Calculated properties

crystal & case & functional & remark & energy of the electron-impact ionisation cross-section maximum [eV] \\
\hline
gaseous ClF & name: chlorine monofluoride & binary-encounter-Bethe (BEB) theory on G0W0 levels//ωB97X-D3(BJ) & not checked against measurements & 91 \\
gaseous SnCl(OH)2 & name: chlorodihydroxotin & binary-encounter-Bethe (BEB) theory on G0W0 levels//ωB97X-D3(BJ) & not checked against measurements & 76 \\
gaseous AsH3 & name: arsine & binary-encounter-Bethe (BEB) theory on G0W0 levels//ωB97X-D3(BJ) & not checked against measurements & 57 \\
gaseous Mg(NMe2)(OH) & name: (dimethylamido)(hydroxo)magnesium & binary-encounter-Bethe (BEB) theory on G0W0 levels//ωB97X-D3(BJ) & not checked against measurements & 72 \\